DFT results

ordered TiSi0.5Ge0.5 (space group #47), neutral Si-site vacancy, 32-site supercell; PBE; density of states within about 0.4 eV of the Fermi level 0.690 states/eV per atom
MgCuP (space group #62), substitutional Cd on the Cu site, on 1 of 8 sublattice sites; PBE; substitution energy 1.70 eV